C interstitial at the asymmetric Σ27 (1 -4 1)/(-11 -4 5) grain boundary in bcc W (θ = 35.4°), site no. 55 of 77 in order of increasing energy from a machine-learning potential, 0.78 solutes per nm² by PBEsol (remark: not checked against measurements; may depend on the cell's size) -> ΔE_seg (reference: solute at its most stable site in bulk W, negative = favourable) -0.82 eV
bare InAs(110), etch step CHF3(g) → CHF2 (on 1 As) + F (on 1 In) (CHF3 breaking its C-F bond), 1.57 nm² cell by rev-vdW-DF2//r2SCAN+rVV10 (remark: not checked against measurements) -> intrinsic activation barrier (referenced to the adsorbed reactants) 1.24 eV, barrier height relative to the separated reactants 1.00 eV, backward activation energy Ea,b 1.45 eV, overall activation energy (maximum energy increase from any state to any subsequent state) 1.24 eV
cubic O3Y2, Y vacancy, 6-fold O-coordinated Y site, mean distance 2.28 Å, total magnetic moment 0 μB for q = -1 and 1 μB for q = -2, metastable configuration for q = -1 by HSE06 (remark: one charge is never the lowest (negative U); a lower electronic state was found; one charge would lose its carrier to a band; the host also self-traps holes; such barriers missed their lab check, and real ones can be far lower) -> classical barrier for hole capture at charge state -2 (configuration-coordinate diagram) 0.24 eV, Marcus barrier for hole capture in charge state -2 0.23 eV
diamond-cubic Ge in Fd-3m, complex formed by substitutional B and substitutional Si, at the measured lattice, charge -1, C3v symmetry, local vibrational mode: the highest of 4, mainly a stretch of Si-B by HSE06 -> harmonic frequency calculated in the 64-atom host supercell with one k-point 607 cm-1
antipolar orthorhombic (Pbca) ZrO2 with La on 12.5% of the cation sites and compensating vacancies on 3.12% of the O sites, clamped to the polar phase's (111) plane at 0% biaxial strain, in its own lowest orientation, one quasi-random Zr28La4O62 cell by r2SCAN (remark: not checked against measurements) -> calculated band gap (counting any defect levels) 4.06 eV
Ga-substituted Si3Ge (P-4m2, 1.56% of Ge atoms replaced, dopant density 1.9×10²⁰ cm⁻³), non-SOC calculation, ordered alloy host at its undoped r2SCAN lattice constants, periodic neutral impurity array by r2SCAN (remark: not checked against measurements) -> number of free holes per dopant atom 1
an O vacancy with added Cl near the interface of nitrided SiO2 on the polar faces of 4H-SiC, 0.9 Å into the amorphous SiO2 from interface 1, the Si face, (0001), of 4H-SiC against nitrided SiO2 by HSE06 (remark: one site in one model) -> spin-only total magnetic moment of the supercell, charge state -1 0.00 Bohr magnetons, shortest bond length of the Cl atom, to Si, charge state -1 2.045 Å, IAO charge of the Cl atom, charge state -1 -0.26 e
Nb2N in P-31m, dissolved Ga, rich limits set by the pure elements or spontaneous vacancies, ignoring other compounds by r2SCAN (remark: not checked against measurements) -> Nb-rich equilibrium activation enthalpy of interstitial diffusion, with its most stable site as the zero of energy 3.86 eV, N-rich equilibrium activation enthalpy of interstitial diffusion, with its most stable site as the zero of energy 5.44 eV
Ir in Fm-3m, free-standing 3.95 nm thick (110) film, 29 atomic layers by r2SCAN (remark: not checked against measurements) -> E − E_bulk per atom at 0 K 0.141 eV/atom, (E − E_bulk)/A at 0 K (A the nominal surface area) 3.12 J m-2
a-TiSi2O6, one CH4 molecule by transition-state theory on r2SCAN on r2SCAN+rVV10 geometries (remark: not checked against measurements; a learned potential made the glass; uncertain by an order of magnitude or more; a real film may be far more permeable; in some cells a lower path may be missing) -> log10 P (P in mol m⁻¹ s⁻¹ Pa⁻¹, dilute gas, 25 °C, median of 5 cells) -53.0, log10 P (P in mol m⁻¹ s⁻¹ Pa⁻¹, dilute gas, 200 °C, median of 5 cells) -39.1, log10 P (P in mol m⁻¹ s⁻¹ Pa⁻¹, dilute gas, 400 °C, median of 5 cells) -32.0, log10 P (P in mol m⁻¹ s⁻¹ Pa⁻¹, dilute gas, 900 °C, median of 5 cells) -24.7
a-Si3N4 with 4.3 NH2/nm² and 4.3 NH/nm², etch step (*N)SiF3 + HF(g) + HF(g) → *NH + HF(g) + SiF4(g) (HF breaking the last Si-N back bond, with a second HF as the proton's relay; once the site has reacted with 2 HF), Si site with initial Si-F bond lengths of 1.57, 1.58 and 1.59 Å and Si-N of 1.68 Å, cleavage of the 1.68 Å bond, 1.16 nm² surface cell by rev-vdW-DF2//r2SCAN+rVV10 (remark: r2SCAN+rVV10 missed its lab check on barriers; a barrierless path may exist; a better way to the gas may need less; a higher saddle may lie on the way; a proton is already shared or passed in the adsorbed state; its edge-sharing tetrahedra may be unusually reactive; one patch of a glass that a learned potential made; one site of one small amorphous model; the reference surface relaxed to a lower form; the saddle covers only a later part of the step; the surface is metastable, as it has a lower form) -> overall Ea (max. rise from any state to a later one, incl. desorption) 1.24 eV
α-quartz SiO2(0001) with 9.7 geminal silanols per nm², N atom (in C6H20AlN3; bonded to H, 2 C and Al; donating an H bond to O; N-C 1.48 to 1.49 Å, N-Al 1.98 Å) of reacted Al(NMe2)3 (turned into C6H20AlN3 (with H2 from the slab, on O)), coverage 0.70 per nm² by r2SCAN ΔSCF on r2SCAN+rVV10 geometries (remark: not checked against measurements; other products may be lower) -> N 1s CLS (reference: N bonded to 2 C and Al in gas-phase Al(N(CH3)2)3) 3.68 eV, initial-state part of the N 1s shift (relative to N bonded to 2 C and Al in gaseous Al(NMe2)3) 3.98 eV, final-state (screening) part of the N 1s shift (relative to N bonded to 2 C and Al in gaseous Al(NMe2)3) -0.30 eV
polar orthorhombic (Pca21) HfO2 with Si on 3.12% of the cation sites and Sn on 3.12% of the cation sites, stress-free, one quasi-random Hf30SiSnO64 cell, uniform polarization reversal with oxygen crossing the cation planes, through Pbcm by r2SCAN+rVV10 -> transition-state volume per cation 32.31 Å3, calculated band gap (at the transition state) 4.32 eV
monoclinic (P21/c) ZrO2 with Sn on 6.25% of the cation sites, clamped to the polar phase's (001) plane at +2% biaxial strain, in its own lowest orientation, one quasi-random Zr30Sn2O64 cell by PBEsol (remark: not checked against measurements) -> shortest pseudocubic lattice parameter 5.143 Å, median of the three pseudocubic lattice parameters 5.149 Å, longest pseudocubic lattice parameter 5.368 Å
Sb_4 adsorbed on 4H-SiC(0001) precovered with 1 ML of H (one atop each topmost Si), most stable cluster geometry obtained, surface reaction not included by rev-vdW-DF2 (remark: the same calculation in r2SCAN+rVV10 missed its lab check) -> Eb = (E_slab + n E_atom − E_cluster/slab)/n 2.52 eV, fragmentation energy into adsorbed clusters of 2 and 2 atoms 2.98 eV
GaN(10-10) with 1 ML NH2 atop surface Ga and 1 ML H atop surface N (one per site), band of the bend of NH bonded to three Ga (the higher in wavenumber of 2 such; one mode per cell) at the reacting site before the step N-H* + SiMe3(NMe2) → N-SiMe3* + HNMe2, in-plane cell area of 1.0 nm² by rev-vdW-DF2 -> band position (harmonic approximation) 1025 cm-1
single-atom Cl adsorbate on free-standing monolayer 2H-WS2 at −2% biaxial strain by HSE06 (remark: not checked against measurements) -> neutral defect formation energy referenced to Cl2 gas 0.81 eV
(Mg, Si) co-doped layered hexagonal AlN with 8.33% Mg and 8.33% Si on the cation sites, layers held flat, on a wurtzite-phase (0001) template at -2% epitaxial strain, single quasirandom Al40Mg4Si4N48 supercell by r2SCAN+rVV10 (remark: not checked against measurements) -> energy referenced to the wurtzite film 581.5 meV per formula unit
F adsorbate on a Si-terminated tetragonal WSi2(112) slab, least strongly bound atom of the F adlayer (9.7 nm⁻², 8 per cell), lowest-energy site, other adatoms remaining on the surface by rev-vdW-DF2 (remark: metastable, as a structure with another adatom moved lies lower) -> vertical position of F above the clean surface's outermost atoms 1.65 Å, distance between F and the closest Si atom 1.63 Å, distance from F to its nearest F neighbor in the adlayer 2.51 Å, Bader effective charge of F -0.83 e
amorphous indium gallium zinc oxide with an atomic ratio of In:Ga:Zn = 3:1:1, Ga atom (bonded to 5 O at 1.85 to 2.23 Å), melt-quench model no. 7, without defects by LAK on r2SCAN geometries (remark: such values missed their lab check; a learned potential made the glass) -> ⁷¹Ga quadrupolar coupling constant C_Q 13.6 MHz
HfO2 on Si(001), Hf atom (bonded to 5 O at 1.98 to 2.19 Å; 2.1 Å from the defect's centre; 3.0 Å into the amorphous HfO2 from the interface) at an O vacancy (charge +1; spin moment 1 μB; 3.2 Å into the amorphous HfO2 from the interface) in a stack by HSE06 (remark: one small model of the interface) -> ground-state Hf partial charge from intrinsic atomic orbitals 1.41 e
reactant complex of the gas-phase ligand exchange Ni(acac)2 + AlI3 → Ni(acac)I + Al(acac)I2, triplet; acac: acetylacetonate by ωB97M-V//ωB97X-D3(BJ) (remark: not checked against measurements; a ground state's spin is unsure) -> enthalpy relative to the separated reactants at 298 K -135.0 kJ/mol
γ-InSe (R3m) with P on 2% of the Se sites (3.4×10²⁰ cm⁻³), bulk layered crystal, periodic array of neutral dopants, site beside 3 In (in its layer's lower half, along z), at the undoped r2SCAN+rVV10 lattice, site symmetry 3m, no spin-orbit coupling by r2SCAN on r2SCAN+rVV10 geometries (remark: the same calculation in HSE06 missed its lab check; another form is close in energy, and other methods may prefer it) -> energy upshift ΔE of the fundamental absorption edge 0.388 eV, optical effective mass of the valence-band holes 0.496 m_e, ħω_p 0.971 eV
gaseous SiMeCl, name: chloro(methyl)silicon by binary-encounter-Bethe (BEB) theory on G0W0 levels//ωB97X-D3(BJ) (remark: not checked against measurements) -> total electron-impact ionization cross section at 10 eV 0.195 Å², total electron-impact ionization cross section at 12 eV 0.645 Å², total electron-impact ionization cross section at 15 eV 2.00 Å², total electron-impact ionization cross section at 20 eV 4.61 Å², total electron-impact ionization cross section at 30 eV 7.91 Å², total electron-impact ionization cross section at 50 eV 10.2 Å²